- rhombohedral YOF in R-3m, interstitial Ni: G0W0 from r2SCAN + r2SCAN relaxation energies (remark: a lower state may be missing; less sure for a partly filled d or f shell; an unsure finite-size correction; the carriers may be the host's own; a charge may not be stable; the host's gap may be too narrow; not converged with the cell's size; not checked against measurements) (+3/+4) thermodynamic transition level above the valence band edge 0.76 eV
- the reaction MoO2(acac)2* → MoO2(CH3C(O)CC(CH3)O)(acac)* + H* on Mo(110) precovered with 1.1 acac per nm², 1.75 nm² cell, acac: acetylacetonate: rev-vdW-DF2 (remark: this method missed its lab check on clean surfaces' barriers; the program warned about an electronic state; the barrier may be far too high, as the path may not begin at the reactant's lowest pose; the search may have missed a lower arrangement of the layer) barrier height from the adsorbed reactant to the transition state 0.88 eV
- splitting of the silicon model compound SiH(SiH3)2-SiH3 at the Si-Si bond by the HF2⁻ anion in water, 2 additional explicit H₂O, etchant at 1 mol L⁻¹, associative reaction path: LC-ωPBE-D3(BJ)/SMD//B3LYP-D4 (remark: this method missed its lab check) ΔG of the product complex vs. separated reactants (25 °C) -39.7 kJ mol⁻¹
- N-covered Ag(111) at a coverage of 13.9 N atoms/nm², starting from the clean surface, reaction NH3(g) → N(surface) + 3/2 H2(g), A = 0.86 nm² per surface cell: RPBE//r2SCAN+rVV10 (remark: r2SCAN+rVV10 missed its lab check; a rebuilt layer, which a real surface needn't reach; the slab may be too thin) mean energy change of the reaction on going from zero to this coverage 3.91 eV